rhombohedral B2 Ca1 O6 Pt1 (space group No. 148)
functional: r2SCAN+rVV10
ρ: 5.57 g/cm3
decomposition energy (negative if stable): 14 meV per atom
E_coh per atom: 6.07 eV/atom

KMnCrF6 (space group F-43m)
functional: DFT-PBE
net magnetization: 0.00 μB/atom

tetragonal Fe1 Ir2 Mn3 (space group No. 109)
functional: DFT-r2SCAN
E_form: -0.32 eV/atom

rhombohedral Cs3 I2 Pd1 Rb1 (space group No. 166)
functional: DFT-PBE
ρ: 3.08 g/cm3
decomposition energy (negative if stable): 102 meV per atom
E_coh per atom: 2.12 eV/atom

KCr5S8 (space group C2/m)
functional: DFT-r2SCAN
largest local moment: 2.71 μB

spinel magnesium manganite (space group No. 141)
functional: r2SCAN+U
largest local moment: 3.33 μB
μ_0M_s: 0.00 T
E(lowest non-FM order) − E(FM): -46 meV per magnetic atom
experiment: MgMn2O4 (phase not stated): saturation moment per atom = 0.029 μB (4.2 K, approximate)

triclinic Cr1 Li1 O6 V1 (space group No. 1)
functional: r2SCAN+U
net magnetization: 0.00 μB/atom

monoclinic F1 O5 V4 (space group No. 5)
functional: r2SCAN+U
ρ: 4.82 g/cm3
decomposition energy (negative if stable): 25 meV per atom

CsK2Sb (space group Fm-3m)
functional: DFT-PBE
ρ: 3.30 g/cm3
E_coh per atom: 1.69 eV/atom

teepleite (Na₂[B(OH)₄]Cl)
functional: DFT-r2SCAN
optical dielectric constant calculated with r2SCAN: 2.34

tetragonal Co2 H6 Sr1 (space group No. 123), double counting: fixed, kelvin: 600
functional: PBEsol+DMFT at 600 K with a fixed double counting, paramagnetic
DMFT spectral gap in the paramagnetic state: 0.0 eV
DMFT mass enhancement: 2.4
DMFT electronic specific heat coefficient per formula unit: 14.8 mJ/(mol K²)
max. long-lived local moment mz (DMFT, PM phase): 0.5 μB
largest instantaneous local magnetic moment along one axis from DMFT: 1.34 μB

orthorhombic Li1 N1 O1 Si1 (space group No. 31)
functional: DFT-r2SCAN
E_form: -2.01 eV/atom

monoclinic C18 Cu1 Lu10 Mn12 (space group No. 8)
functional: DFT-r2SCAN
remark: the magnetic order is undecided
largest local moment: 4.10 μB
μ_0M_s: 0.06 T
magnitude of the spin polarisation of the Fermi-level density of states: 25 %
E(lowest non-FM order) − E(FM): -8 meV per magnetic atom

Li4AgI5 (space group R3m)
functional: HSEsol
atomic volume: 32.3 Å3/atom

monoclinic F3 Fe1 Li1 (space group No. 9)
functional: r2SCAN+U
largest local moment: 3.43 μB
μ_0M_s: 0.00 T
E(lowest non-FM order) − E(FM): -16 meV per magnetic atom

tetragonal F4 Na1 Tl1 (space group No. 141)
functional: r2SCAN+rVV10
bulk modulus K: 83 GPa

Y4Se5S (space group Pmc21)
functional: DFT-r2SCAN
net magnetization: 0.00 μB/atom

Ba2AlSbO6 (space group Fm-3m)
functional: r2SCANh
computed min. direct gap: 3.33 eV
ρ: 6.87 g/cm3
decomposition energy (negative if stable): 12 meV per atom

tetragonal Fe1 La1 Ni8 Si4 (space group No. 140)
functional: DFT-r2SCAN
ρ: 7.41 g/cm3
E_coh per atom: 5.14 eV/atom
DOS at the Fermi level: 0.578 per eV per atom

Co2Ge3S3 (space group R-3)
functional: DFT-r2SCAN
E_form: -0.34 eV/atom

rhombohedral K1 Lu1 Se2 (space group No. 166)
functional: DFT-r2SCAN
shear modulus of elasticity: 28 GPa
tensile modulus: 69 GPa

cubic Mn3 Ni2 Si1 (space group No. 227), double counting: fixed, kelvin: 600
functional: PBEsol+DMFT at 600 K with a fixed double counting
share of the density of states projected onto magnetic ions at the poorer gap edge in dynamical mean-field theory (0 if there is no gap or a wide band sets it): 0.0 %

FeCrS2 (space group P-3m1)
functional: DFT-r2SCAN
atomic volume: 15.0 Å3/atom

orthorhombic Ag1 Cs1 Te1 (space group No. 63)
functional: r2SCAN+rVV10
computed min. direct gap: 2.42 eV